DFT results

| Formula | Symmetry | Theory | Formation enthalpy [eV per atom] |
|---|---|---|---|
| Lu2Pb2O7 | Fd-3m | r2SCAN | -2.26 |
| Ru3Zr2Si | P-3m1 | SCAN+rVV10 | -0.79 |